Calculated properties

1. OH-terminated amorphous Al2O3 (7.2 OH nm⁻²), reaction O-H* + Si3H8 → O-SiH(SiH3)2* + H2, surface cell area 1.11 nm², p = 10 Pa: transition-state theory on optB88-vdW//r²SCAN+rVV10 (remark: r2SCAN+rVV10 missed its lab check on sticking probabilities; a higher saddle may lie on the way; includes a surface proton's move; one patch of a glass that a learned potential made; other bonds change too; the slab has a lower form) Arrhenius activation energy of the reaction from the adsorbed state (250 °C) 0.94 eV, log10 of the rate constant of the reaction from the adsorbed state in s⁻¹ (250 °C) 2.3